| crystal | symmetry | functional | net moment [μB/atom] |
|---|---|---|---|
| RbIrPb3 | P63/mmc | r2SCAN+rVV10 | 0.00 |
| Rh$_2$Os$_2$W | P6$_3$/mmc, No. 194 | r²SCAN | 0.00 |
| Rb3CrI5Cl | Pm | r2SCAN+rVV10 | 0.00 |
| Mg$_3$BaSe$_4$ | P6$_3$/mmc, No. 194 | GGA-PBE | 0.00 |
| Tl$_{10}$Cd$_2$Cs$_5$ | C2/m, No. 12 | r2SCAN+rVV10 | 0.00 |
| Ag$_2$NaCsF$_5$ | P4/mmm, No. 123 | r²SCAN | 0.00 |
| LuY3H6 | F-43m | r²SCAN | 0.12 |
| GaAgI$_4$ | Cmcm, No. 63 | r²SCAN | 0.00 |
| PdNbS2 | Pmna | r2SCAN+rVV10 | 0.00 |
| CrNpS3 | Pnma | r²SCAN | 0.00 |
| AlSiP | P3m1, No. 156 | r²SCAN | 0.00 |
| ZnCuKAs$_4$ | I-4m2, No. 119 | r2SCAN+rVV10 | 0.00 |